Calculated properties

Within rev-vdW-DF2, the reaction Pt(CH3)2(CO)2(g) + 3/2 N2H4(g) → Pt(s) + 2 CO(g) + 2 H2(g) + 3/2 N2(g) + 2 CH4(g) (remark: this method missed its lab check, putting depositions too far uphill) is found to have an electronic reaction energy of -1.10 eV, a reaction free energy with each gas at 1 bar (200 °C) of -4.75 eV, a reaction free energy with each gas at 1 bar (300 °C) of -5.36 eV and a reaction free energy with each gas at 1 bar (400 °C) of -5.97 eV.
the reaction Mo(PhEt)2* → Mo(cyclo[C(CHCH3)CHCHCHCHCH])(PhEt)* + H* on Mo(321) precovered with 0.6 PhEt per nm² (1.67 nm² cell, PhEt: ethylbenzene) was studied in rev-vdW-DF2 (remark: this method missed its lab check on clean surfaces' barriers; any barrier to entering the layer is left out), where its energy of the transition state relative to the gas-phase reactant equals -5.00 eV.
gaseous MoCl4(NH2) (name: amidotetrachloromolybdenum) was studied in binary-encounter-Bethe (BEB) theory on G0W0 levels//ωB97X-D3(BJ) (remark: not checked against measurements), where its total electron-impact ionization cross section at 10 eV equals 0.0342 Å², its total electron-impact ionization cross section at 12 eV equals 0.553 Å², its total electron-impact ionization cross section at 15 eV equals 3.40 Å², its total electron-impact ionization cross section at 20 eV equals 8.69 Å², its total electron-impact ionization cross section at 30 eV equals 15.5 Å² and its total electron-impact ionization cross section at 50 eV equals 20.7 Å².
Zn at the Σ3 (111)[1-10] symmetric tilt grain boundary (coherent twin) in fcc Rh (substituting for Rh, 3.2 solute atoms per nm²) was studied in PBEsol + Landauer transport (remark: the same calculation in r2SCAN missed its lab check on pure metals' clean boundaries; may not be converged), where its specific resistance added to the clean boundary's equals 0.184 fΩ m², its specific resistance equals 0.262 fΩ m², its mean electron reflection probability equals 36.6 % and its Landauer conductance per area equals 1.396 ×10¹⁵ S/m².
The zirconium–indium complex (ZrHf–InHf) in monoclinic hafnium dioxide in No. 14 (charge 0, spin 1/2, about C1 symmetry, nucleus: O with 2 Hf at 2.03 to 2.08 Å and 1 In at 2.09 Å, 2.72 Å from the atom with the most spin) was studied in HSE06, where its principal ¹⁷O hyperfine value (smallest in size) equals -1.16 MHz, its principal ¹⁷O hyperfine value (middle in size) equals -1.17 MHz, its principal ¹⁷O hyperfine value (largest in size) equals -17.3 MHz and its core-polarization part of the isotropic ¹⁷O hyperfine coupling equals 4.39 MHz.
The reaction SnH2* → SnH* + H* (decomposition of an adsorbed fragment; the group's H moves to a surface Ge atom that is two bonds from its site) bridging the two atoms of one dimer (Ge and Ge) on Si(001)-2×1 topped by a layer of Ge and otherwise clean (periodic cell with a 2.36 nm² cross section) was studied in transition-state theory on rev-vdW-DF2//r2SCAN+rVV10 (remark: r2SCAN+rVV10 missed its lab check on barriers), where its log10 of the rate constant of crossing the barrier in s⁻¹ (400 °C) equals 10.0, its log10 of the rate constant of crossing the barrier in s⁻¹ (600 °C) equals 10.5, its log10 of the rate constant of crossing the barrier in s⁻¹ (800 °C) equals 10.9 and its log10 of the rate constant of crossing the barrier in s⁻¹ (1000 °C) equals 11.2.
one Ca atom on free-standing monolayer 1H-NbS2 with one S vacancy in the upper face was studied in r2SCAN+rVV10 on rev-vdW-DF2 geometries (remark: this method missed its lab check; noisy, as this method makes the sheet falsely magnetic), where its binding energy (at its deepest site, against the free atom, positive if bound) equals 4.99 eV, its energy relative to the free atom (at the transition state for passing through) equals -0.75 eV, its energy relative to an adatom on the pristine sheet (at its deepest site) equals 0.34 eV and its energy relative to an adatom on the pristine sheet (at the transition state for passing through) equals 4.57 eV.
Within B3LYP-D4/C-PCM, the second transition state in the aqueous cleavage of the Ge-O bond of Ge(OH)F2-OSiH3 (a cluster model of SiGe's oxide) by water (3 further explicit waters, in pure water, associative path; at this point: Ge-O forms) is found to have a Ge-O distance (bond to the leaving group) of 1.778 Å, a magnitude of the imaginary frequency of 86 cm-1, a Ge-O distance (forming bond) of 2.931 Å and an angle between the forming bond and the bond to the leaving group of 174 degrees.
The recoil ejection of C from the surface of 4H-SiC(0001), with one H on each top Si atom (kick 25° from the outward normal at a random open azimuth to the C atom, which has 4 C-Si bonds to the surface and lies 2.10 Å below the highest atom, 0.98 nm² cell at 0 K, one trajectory after a recoil of 19.69 eV) was studied in r2SCAN molecular dynamics, where its magnetic moment within the C's atomic spheres (at 35.49 fs) equals 0.98 μB, its magnetic moment within the C's atomic spheres (at 47.46 fs) equals 1.06 μB, its magnetic moment within the C's atomic spheres (at 60.97 fs) equals 1.07 μB and its magnetic moment within the C's atomic spheres (at 77.66 fs) equals 1.05 μB.
Within HSE06 on r2SCAN geometries, an O atom (bonded to 2 In and 2 Zn; 3.40 Å from the defect) at interstitial H (charge +1; as a hydroxyl; nearest metals Zn at 2.6 Å, In at 2.6 Å, In at 2.7 Å, In at 2.7 Å and In at 2.8 Å) in amorphous InGaZnO_x (In/Ga/Zn molar ratio 5/1/3) (remark: such values missed their lab check; a learned potential made the glass) is found to have a quadrupole coupling C_Q of ¹⁷O of -1.23 MHz.
An O atom (bonded to 1 Ga and 2 Zn; 2.84 Å from the defect) at an O vacancy (charge +2; the missing O was bonded to 4 Zn; nearest metals Zn at 2.2 Å, Zn at 2.6 Å, Zn at 2.8 Å, Ga at 3.1 Å and Zn at 3.3 Å) in non-crystalline Ga-Zn oxide of metal composition Ga:Zn = 1:2 was studied in LAK on r2SCAN geometries (remark: such values missed their lab check; a learned potential made the glass; includes a lasting rearrangement of the glass), where its quadrupole coupling C_Q of ¹⁷O equals 4.76 MHz.
Mg at the Rh(111)/TaN(0001) coincidence interface with Ta-terminated WC-type TaN (A = 1.00 nm² per solute, coincidence lattice of 16:13 surface meshes, azimuthal rotation 13.9°, TaN strained by 1.5% and 1.5%) was studied in PBEsol (remark: the same calculation in r2SCAN missed its lab check; an idealized interface, with no sites tried inside the TaN; the conductor would break within itself first), where its Rice-Wang change in the work of separation per solute atom (negative if embrittling) (solute on the TaN fracture surface) equals 0.07 eV.
a single Pd_Al defect 5.3 Å beneath the Al-terminated Al3Ta(110) surface was studied in rev-vdW-DF2 (remark: this method missed its lab check on pure metals), where its substitution energy (Pd taken from solid Pd, Al returned to solid Al) equals -0.30 eV.
A fluorine-for-tellurium substitution (FTe) in zinc telluride (q = +1, F relaxed off-site, no electron–phonon scattering, defect density 1e20 cm⁻³) was studied in PBEsol (partly with r2SCAN force constants) + T-matrix and Boltzmann transport (remark: the same calculation in r2SCAN missed its lab check on dopants that give free carriers; the defect's scattering is probably a little low), where its lattice thermal conductivity at 300 K (free paths limited by boundaries to 20 nm) equals 1.99 W/(m K), its lattice thermal conductivity at 300 K (free paths limited by boundaries to 100 nm) equals 3.25 W/(m K) and its lattice thermal conductivity at 300 K (free paths limited by boundaries to 1000 nm) equals 5.08 W/(m K).
One NO molecule in SiBCN glass (H atomic fraction 8%, model stoichiometry Si28B24N54C8H10) was studied in transition-state theory on PBE0-D3(BJ) on r2SCAN+rVV10 geometries (remark: not checked against measurements; the glass is a bond-switching model; the search can miss sites where the gas takes an electron or reacts; may hold only below about 10^4 Pa; for the intact gas, which may also react with the glass; may be too low, as a cell with no path isn't counted; uncertain by an order of magnitude or more; a real film may be far more permeable; in some cells what the saddle joins is unconfirmed, or the barrier is only a lower bound for its path, or the top is approximate, as no saddle converged), where its log10 of the permeability in mol/(m s Pa) (dilute gas, 25 °C, median over 4 cells) equals -31.0.
2H-MoS2 (space group P63/mmc) with As replacing 1.56% of the S atoms (5.8×10²⁰ cm⁻³) (bulk layered compound, periodic impurities in the neutral charge state, lattice vectors from r2SCAN+rVV10 before doping, SOC off) was studied in r2SCAN on r2SCAN+rVV10 geometries (remark: the same calculation in HSE06 missed its lab check), where its optical effective mass along c (undoped host with as many holes in rigid bands) equals 1.10 m_e and its optical effective mass perpendicular to c (undoped host with as many holes in rigid bands) equals 0.759 m_e.
The silicon–fluorine complex (SiLa–FO) in A-type lanthanum(III) oxide (net charge +2, on the oxygen lattice site with 6 O–La bonds of 2.73 Å) was studied in r2SCAN (remark: such values missed their lab check, which had only other elements), where its initial-state La 3d binding-energy shift from the perfect crystal (mean over 2 atoms 2.9 Å from the defect's centre) equals 0.48 eV, its initial-state La 3d binding-energy shift from the perfect crystal (mean over 2 atoms 3.3 Å from the defect's centre) equals 0.28 eV, its initial-state La 3d binding-energy shift from the perfect crystal (one atom 4.2 Å from the defect's centre) equals 0.28 eV, its initial-state La 3d binding-energy shift from the perfect crystal (one atom 4.3 Å from the defect's centre) equals 0.12 eV and its initial-state La 3d binding-energy shift from the perfect crystal (mean over 2 atoms 5.0 Å from the defect's centre) equals 0.38 eV.
An ordered monolayer of the amine C4H11N (R-NH2 → RNH2*, R = butyl) on pristine AlN(10-10) (3.24 molecules/nm², 1 per cell) was studied in rev-vdW-DF2 (remark: this kind of calculation missed its lab check; protons moved, so the layer isn't quite the equation's product), where its monolayer thickness (from the uncoated surface's top atom to the molecules', not counting H) equals 4.4 Å.
Al(N(CH3)2)3I* → Al(N(CH3)2)3* + I* on the Al/Cu-terminated η2-CuAl(001) surface (axis setting b < c < a) was studied in harmonic transition-state theory on r2SCAN+rVV10//rev-vdW-DF2 (remark: the same calculation in rev-vdW-DF2 missed its lab check on barriers), where its log10 of the forward rate constant in s⁻¹ (200 °C) equals 3.2, its log10 of the forward rate constant in s⁻¹ (300 °C) equals 5.0, its log10 of the forward rate constant in s⁻¹ (400 °C) equals 6.4 and its log10 of the backward rate constant in s⁻¹ (300 °C, per site at unit coverages) equals 3.2.
Within RPBE, NbN in Fm-3m (in tension along [211], other stresses relaxed) (remark: the same calculation in r2SCAN missed its lab check; in r2SCAN the structure is unstable, or nearly so, even before it's strained; earlier instabilities weren't tested) is found to have an ideal tensile strength (first peak of the true stress) of 33.1 GPa.
A gold-for-hafnium substitution (AuHf) in hafnon (hafnium orthosilicate) was studied in DD-RSH-CAM, where its zero phonon line (electron capture at charge -1) equals 5.59 eV, its relaxation energy (electron capture at charge -1) equals 1.33 eV, its mean phonon energy (electron capture at charge -1) equals 89 meV, its lower bound on the Huang Rhys factor (electron capture at charge -1) equals 15.0, its classical barrier to nonradiative capture (electron capture at charge -1) equals 3.41 eV and its emission peak if radiative (electron capture at charge -1) equals 4.26 eV.
hydrolytic cleavage of the indium–phosphorus bond of the InP model compound InCl2(H2O)-PH2 by H3O⁺ in aqueous acid (3 additional explicit water molecules, 1 M etchant, hydrolysis) was studied in LC-ωPBE-D3(BJ)/SMD//B3LYP-D4 (remark: this method missed its lab check; the metal has fewer neighbors than in many solids, so may react far more easily than its film; the metal may hold too few waters; ωB97M-V's barriers on metals are below measured ones), where its Gibbs energy barrier at 25 °C (largest rise from the reactants or any minimum reached first) equals 53.9 kJ/mol and its log10 of the Eyring rate per bond in s⁻¹ (25 °C, 1 mol/L of etchant) equals 3.4.
A selenium-for-oxygen substitution (SeO) in bixbyite indium sesquioxide (total spin moment of 1 μB in the +3 charge state and 0 μB in the +2 charge state, with a metastable structure in the +3 charge state) was studied in DD-r2SCAN (remark: it has rearranged away from the named sites; one charge is never the lowest (negative U); the host also self-traps holes; such barriers missed their lab check, and real ones can be far lower), where its classical capture barrier from the configuration-coordinate curves (hole capture at charge +2) equals 0.04 eV and its Marcus capture barrier (hole capture at charge +2) equals 0.05 eV.
The reaction HBr(g) → Br(surface) + 1/2 H2(g) on initially clean Ru(10-10) after adsorption of 13.1 Br atoms per nm² (lateral cell area of 0.92 nm²) was studied in r2SCAN+rVV10 (remark: this method missed its lab check; a rebuilt layer, which a real surface needn't reach; r2SCAN+rVV10's magnetism here may be an artefact), where its mean reaction energy (from zero up to this coverage) equals -1.13 eV.